DFT results

| compound | space group | case | theory | remark | result |
|---|---|---|---|---|---|
| 4H-SiC | P63mc | Al on Si's site next to Si on C's site, 4H polytype, charge 0, spin 1/2, on the quasi-cubic site of C and the quasi-cubic site of Si, about C3v symmetry, nucleus: Si with 3 Si at 2.16 to 2.17 Å and 1 Al at 2.36 Å, part of the defect and with the most spin | DD-PBE0 on HSE06 geometries | - | Voronoi spin population of the atom 0.394 electrons |
| HfSiO4 | I41/amd | Y on Hf's site next to Y on Hf's site, charge 0, spin 1, about C2h symmetry, nucleus: Si with 4 O at 1.59 to 1.68 Å, 1.68 Å from the atom with the most spin, mean of 2 alike | HSE06 | - | Voronoi spin population of the atom -0.013 electrons; s-orbital spin population in the atom's PAW sphere -0.004 electrons; p-projected spin magnetization within the atom's PAW sphere -0.010 electrons; N<sub>d</sub>↑ − N<sub>d</sub>↓ in the atom's PAW sphere -0.002 electrons |
| baddeleyite-type hafnium(IV) oxide | - | lanthanum-tungsten pair (La<sub>Hf</sub>–W<sub>Hf</sub>), charge -2, spin 3/2, about C1 symmetry, nucleus: Hf with 7 O at 2.04 to 2.23 Å, 3.35 Å from the atom with the most spin | HSE06 | - | Voronoi spin population of the atom 0.007 electrons; N<sub>d</sub>↑ − N<sub>d</sub>↓ in the atom's PAW sphere 0.005 electrons |
| indium monophosphide | - | silicon-vacancy pair (Si<sub>In</sub>–V<sub>In</sub>), charge -1, spin 1/2, about C1 symmetry, nucleus: P with 4 In at 2.56 to 2.57 Å, 4.09 Å from the atom with the most spin | r2SCAN on HSE06 geometries | - | Voronoi spin population of the atom 0.044 electrons |
| HfZrO4 | Pc | Al on Zr's site next to Ti on Hf's site, polar orthorhombic phase, Hf and Zr in alternate (001) planes, charge -2, spin 1/2, about C1 symmetry, nucleus: Hf with 7 O at 2.02 to 2.31 Å, 3.78 Å from the atom with the most spin | PBEsol on HSE06 geometries | - | Voronoi spin population of the atom 0.004 electrons |
| c-boron nitride | - | carbon-carbon pair (C<sub>B</sub>–C<sub>B</sub>), charge -1, spin 1/2, about C1 symmetry, nucleus: B with 4 N at 1.55 to 1.61 Å, 2.65 Å from the atom with the most spin | HSE06 | this charge is never the stable one | Voronoi spin population of the atom 0.015 electrons; s-orbital spin population in the atom's PAW sphere 0.004 electrons; p-projected spin magnetization within the atom's PAW sphere 0.011 electrons |
| zinc-blende GaAs | F-43m | O on As's site next to Si on As's site, charge -1, spin 1/2, about C1 symmetry, nucleus: Ga with 4 As at 2.44 to 2.46 Å, 4.03 Å from the atom with the most spin | HSE06 | this charge is never the stable one | Voronoi spin population of the atom 0.026 electrons; s-orbital spin population in the atom's PAW sphere 0.009 electrons; p-projected spin magnetization within the atom's PAW sphere 0.011 electrons; N<sub>d</sub>↑ − N<sub>d</sub>↓ in the atom's PAW sphere 0.003 electrons |
| anatase TiO2 | I41/amd | Co on Ti's site, charge 0, spin 1/2, about C2v symmetry, nucleus: Ti with 6 O at 1.94 to 1.96 Å, 3.74 Å from the atom with the most spin, mean of 2 alike | HSE06 | a lower, rearranged state exists | Voronoi spin population of the atom 0.004 electrons; s-orbital spin population in the atom's PAW sphere 0.001 electrons; p-projected spin magnetization within the atom's PAW sphere 0.001 electrons; N<sub>d</sub>↑ − N<sub>d</sub>↓ in the atom's PAW sphere 0.003 electrons |
| monoclinic zirconium(IV) oxide | - | germanium-hafnium pair (Ge<sub>Zr</sub>–Hf<sub>Zr</sub>), charge -1, spin 1/2, about C1 symmetry, nucleus: Hf with 7 O at 2.04 to 2.27 Å, part of the defect, 3.06 Å from the atom with the most spin | r2SCAN on HSE06 geometries | this charge is never the stable one | Voronoi spin population of the atom 0.001 electrons |
| antiferrodistortive strontium titanium trioxide | - | manganese substitutional on titanium, charge -2, spin 5/2, about Ci symmetry, nucleus: O with 1 Ti at 1.81 Å, 1 Mn at 2.08 Å and 4 Sr at 2.66 to 2.85 Å, 2.08 Å from the atom with the most spin, mean of 6 alike | r2SCAN on HSE06 geometries | some of the distortion may be the host's own | Voronoi spin population of the atom 0.045 electrons |
| hexagonal lanthanum sesquioxide | - | tin substitutional on lanthanum, charge 0, spin 1/2, about C3v symmetry, nucleus: La with 7 O at 2.40 to 2.74 Å, 5.63 Å from the atom with the most spin, mean of 3 alike | r2SCAN on HSE06 geometries | this charge is never the stable one | Voronoi spin population of the atom 0.002 electrons |
| α-quartz silicon(IV) oxide | P3<sub>2</sub>21, #154 | sulfur-sulfur pair (S<sub>O</sub>–S<sub>O</sub>), charge +1, spin 1/2, about C2 symmetry, nucleus: Si with 3 O at 1.59 to 1.60 Å and 1 S at 2.13 Å, 2.13 Å from the atom with the most spin, mean of 2 alike | HSE06 | - | Voronoi spin population of the atom 0.000 electrons; s-orbital spin population in the atom's PAW sphere -0.002 electrons; p-projected spin magnetization within the atom's PAW sphere -0.002 electrons |
| elemental silicon | - | gold-manganese pair (Au<sub>Si</sub>–Mn<sub>i</sub>), charge 0, spin 2, about Cs symmetry, nucleus: Au with 4 Si at 2.33 to 2.47 Å and 1 Mn at 2.54 Å, part of the defect, 2.54 Å from the atom with the most spin | r2SCAN on HSE06 geometries | sensitive to the k-mesh | Voronoi spin population of the atom -0.085 electrons |
| zinc-blende GaP | F-43m | W on Ga's site, charge +1, spin 1, about Td symmetry, nucleus: Ga with 4 P at 2.35 to 2.40 Å, 3.89 Å from the atom with the most spin, mean of 12 alike | HSE06 | - | Voronoi spin population of the atom 0.024 electrons; s-orbital spin population in the atom's PAW sphere 0.008 electrons; p-projected spin magnetization within the atom's PAW sphere 0.018 electrons |
| beta-Ga2O3 | C2/m | Tc on Ga's site, charge +1, spin 3/2, on the Ga site with 6 O at a mean 2.00 Å, about Cs symmetry, nucleus: Tc with 6 O at 1.97 to 2.05 Å, part of the defect and with the most spin | DD-PBE0 on HSE06 geometries | - | Voronoi spin population of the atom 2.436 electrons |
| C | Fd-3m | O on C's site next to S on C's site, charge +1, spin 1/2, about Cs symmetry, nucleus: C with 4 C at 1.53 to 1.55 Å, 2.34 Å from the atom with the most spin | r2SCAN on HSE06 geometries | - | Voronoi spin population of the atom 0.021 electrons |
| germanium | - | indium-vacancy pair (In<sub>Ge</sub>–V<sub>Ge</sub>), at the measured lattice, charge 0, spin 1/2, about C2h symmetry, nucleus: Ge with 4 Ge at 2.45 to 2.46 Å, 8.22 Å from the atom with the most spin, mean of 2 alike | r2SCAN on HSE06 geometries | probably depends on the cell's size; sensitive to the k-mesh | Voronoi spin population of the atom 0.005 electrons |
| tetragonal rutile tin(IV) oxide | - | calcium substitutional on tin, charge +1, spin 3/2, about Cs symmetry, nucleus: Sn with 6 O at 1.98 to 2.13 Å, 2.13 Å from the atom with the most spin | PBEsol on HSE06 geometries | the ground state is unsure; not a gapped ground state in this method | Voronoi spin population of the atom -0.006 electrons |
| zinc blende SiGe | - | manganese substitutional on silicon, an ordered alloy, charge 0, spin 3/2, about C3v symmetry, nucleus: Si with 4 Ge at 2.37 to 2.40 Å, 4.01 Å from the atom with the most spin, mean of 3 alike | r2SCAN on HSE06 geometries | may be spin-contaminated; sensitive to the k-mesh | Voronoi spin population of the atom 0.012 electrons |
| β-trisilicon tetranitride | - | hafnium-hafnium pair (Hf<sub>Si</sub>–Hf<sub>Si</sub>), charge -1, spin 1/2, about C1 symmetry, nucleus: Hf with 5 N at 1.98 to 2.79 Å, part of the defect and with the most spin, mean of 2 alike | PBEsol on HSE06 geometries | - | Voronoi spin population of the atom 0.266 electrons |
| aluminium nitride | - | tungsten substitutional on aluminum, charge -1, spin 2, about Cs symmetry, nucleus: W with 4 N at 2.03 to 2.17 Å, part of the defect and with the most spin | r2SCAN on HSE06 geometries | sensitive to the k-mesh | Voronoi spin population of the atom 2.433 electrons |